Simulation summary

With PBEsol, we obtain for Mo at the Si position (12-fold site) in C49 Si<sub>2</sub>Ti [Cmcm] (25% Mo) a mean density of states in a window of roughly ±0.4 eV centred on E<sub>F</sub> of 0.507 states/eV per atom.

With r²SCAN, we obtain for O<sub>6</sub>ScTi<sub>2</sub>V [R3] (remark: doubtful: the run may have ended in a false, metastable or unconverged electronic or spin state) a mean density of states in a window of roughly ±0.4 eV centred on E<sub>F</sub> of 0.456 states/eV per atom, a spin polarization P close to the Fermi level of 62.77 % and a maximum atom-resolved spin moment of 2.099 Bohr magnetons.

Calculations on Zn at the Ge position in AgBaGeMg<sub>2</sub> [I4mm] (1 in 5) with TM yield a mean density of states in a window of roughly ±0.4 eV centred on E<sub>F</sub> of 0.523 states/eV per atom.

With HISS, we obtain for Mo at the Nb position in NbPd<sub>3</sub>Zn<sub>2</sub> [P4/mmm] (1 in 4) a mean density of states in a window of roughly ±0.4 eV centred on E<sub>F</sub> of 0.308 states/eV per atom.

With PBEsol, we obtain for Fe at the Rh position (4-fold site) in La<sub>2</sub>P<sub>4</sub>PtRh<sub>3</sub> [C222] (1 in 9) a mean density of states in a window of roughly ±0.4 eV centred on E<sub>F</sub> of 0.491 states/eV per atom, a spin polarization P close to the Fermi level of -1.87 %, a total magnetic moment per cell of 2.279 Bohr magnetons and a maximum atom-resolved spin moment of 1.926 Bohr magnetons.

With PBEsol, we obtain for MoTaW<sub>4</sub> [P2<sub>1</sub>/m] a mean density of states in a window of roughly ±0.4 eV centred on E<sub>F</sub> of 0.429 states/eV per atom, a G<sub>Hill</sub> of 140.9 GPa, a polycrystalline Young's modulus (Hill) of 364.9 GPa, a ν (Hill average) of 0.295, a speed of sound (longitudinal, polycrystalline) of 5.245 km/s and a transverse acoustic velocity v<sub>T</sub> in polycrystalline form of 2.827 km/s.

With r²SCAN, we obtain for a neutral Ir vacancy in GeIrV<sub>6</sub> [Pm-3] (32-atom cell) a mean density of states in a window of roughly ±0.4 eV centred on E<sub>F</sub> of 1.045 states/eV per atom.

Calculations on Cu2SnTe3 [Cm] with optB86b-vdW yield a mean density of states in a window of roughly ±0.4 eV centred on E<sub>F</sub> of 0.230 states/eV per atom.

With HSE06, we obtain for a neutral Al vacancy in AlPtZn<sub>2</sub> [P6<sub>3</sub>/mmc] (32-atom cell) a mean density of states in a window of roughly ±0.4 eV centred on E<sub>F</sub> of 0.226 states/eV per atom.

Calculations on Al substituting for Fe (site 2 of 5) in Fe5Co2Ni [R3m] (1 in 20) with PBEsol yield a mean density of states in a window of roughly ±0.4 eV centred on E<sub>F</sub> of 1.005 states/eV per atom, a spin polarization P close to the Fermi level of -45.63 %, a total magnetic moment per cell of 63.84 Bohr magnetons and a maximum atom-resolved spin moment of 2.643 Bohr magnetons.

Calculations on Ta at the Hf position in ordered Hf<sub>0.5</sub>Zr<sub>0.5</sub>As<sub>0.5</sub>P<sub>0.5</sub> [P-3m1] (1 in 8) with optB88-vdW yield a mean density of states in a window of roughly ±0.4 eV centred on E<sub>F</sub> of 0.284 states/eV per atom.

With r²SCAN, we obtain for Al at the Pt position in Mg<sub>2</sub>PtSn [P4/mmm] (1 in 8) a mean density of states in a window of roughly ±0.4 eV centred on E<sub>F</sub> of 0.335 states/eV per atom.

With PBEsol, we obtain for Pt substituting for Ni in PdNi2 [Immm] (5.56% Pt) a mean density of states in a window of roughly ±0.4 eV centred on E<sub>F</sub> of 1.474 states/eV per atom, a spin polarization P close to the Fermi level of -61.78 %, a total magnetic moment per cell of 15.55 Bohr magnetons and a maximum atom-resolved spin moment of 0.772 Bohr magnetons.

Calculations on Ga<sub>2</sub>Mg<sub>4</sub>N [I4<sub>1</sub>/amd] with r²SCAN yield a mean density of states in a window of roughly ±0.4 eV centred on E<sub>F</sub> of 0.149 states/eV per atom.

Calculations on neutral antisite Bi on the Mg sublattice (10-fold site) in AuBi<sub>2</sub>Mg<sub>6</sub> [P-62m] (27-atom cell) with r²SCAN yield a mean density of states in a window of roughly ±0.4 eV centred on E<sub>F</sub> of 0.237 states/eV per atom.

Calculations on Bi at the Ni position in β1-Ni<sub>3</sub>Si (1 in 24) with r²SCAN yield a mean density of states in a window of roughly ±0.4 eV centred on E<sub>F</sub> of 0.582 states/eV per atom.